Computed values

Task: estimate the r2SCAN result for a neutral Sn vacancy (8-fold site) in NbSn5 in Pmma (24-atom cell, Sn-rich).
Answer: formation energy E_f 0.99 eV

Task: estimate the HSE06 result for a (10-10)-oriented surface of MgSn5 in P-62m, hexagonal (t_film = 14.8 Å) (remark: doubtful).
Answer: electronic density of states near the Fermi level (within about 0.2 eV) 0.390 states/eV per atom

Q: What does r2SCAN give for Pb7S4Se3 in Cm?
A: The lattice constant a is 7.422 angstrom, the lattice parameter b is 4.286 angstrom and the c lattice constant is 24.62 angstrom.

Task: estimate the PBEsol result for a (110)-oriented surface of NaAlSe2 in I-42d, tetragonal (t_film = 4.7 Å).
Answer: specific surface energy 0.21 J/m²